{"compound": "clean Al(111)", "system": "C atom (in C6H7; bonded to 3 C, and to Al of the surface) of reacted Pt(MeCp)Me3 (split into C3H9Pt (on Al) and C6H7 (on Al)), surface coverage 0.91 nm⁻²", "method": "r2SCAN on r2SCAN+rVV10 geometries", "remark": "other products may be lower; a charge-transfer final state, so the main line may lie higher", "Bader charge of C with the core hole (hole charge included) [e]": -1.30, "increase in the adsorbate's Bader electron population with the core hole (an overestimate of the charge transfer)": 0.60}
{"compound": "hydroxylated α-Al2O3(0001), with 15.3 bridging OH per nm²", "system": "C atom (bonded to 3 H and C; one of 2 alike) of intact adsorbed Mg(EtCp)2, coverage 0.73 per nm²", "method": "r2SCAN on r2SCAN+rVV10 geometries", "remark": "partly dissociated, with a bond stretched by over 18%", "ground-state Bader charge of C [e]": 0.00, "Bader charge of C with the core hole (hole charge included) [e]": -1.11, "increase in the adsorbate's Bader electron population with the core hole (an overestimate of the charge transfer)": 0.07, "spread of initial-state C 1s binding-energy shifts over like sites (maximum minus minimum) [eV]": 0.17}
{"compound": "adsorbate-free (100) surface of Si0.5Ge0.5 with p(2×2)-ordered tilted dimers", "system": "C atom (bonded to H, 2 C and Ru; one of 8 alike) of intact adsorbed RuCp2, surface coverage 0.82 nm⁻²", "method": "r2SCAN on r2SCAN+rVV10 geometries", "remark": "one random arrangement of the alloy; partly dissociated, with a bond stretched by over 18%; less sure, as electrons probably drifted into a level that the hole pulls down", "Bader charge of C with the core hole (hole charge included) [e]": -1.23, "increase in the adsorbate's Bader electron population with the core hole (an overestimate of the charge transfer)": 0.41}